First-principles data

With PBEsol, we obtain for the (001) FePTe surface (space group P2$_{1}$/c) (8.2 Å film) a work function of 4.71 eV.
Calculations on a neutral $\mathrm{V_{Co}}$ center in CoPt$_{4}$ (space group I4/mmm) (25-atom cell) with r2SCAN yield a mean outward shift of the defect site's first shell of neighbours of -0.014 Å and a largest shift of a host atom of 0.087 Å.
Calculations on MgMn$_{2}$Rh$_{3}$ (space group P4/mmm) with r2SCAN yield a formation energy of -0.44 eV per atom.
With PBEsol, we obtain for a neutral Al-on-Ga antisite (site 2 of 7) in Ga7AlAsSb7 (space group R3m) (48-atom cell, from the pure elements) a formation energy of 0.03 eV.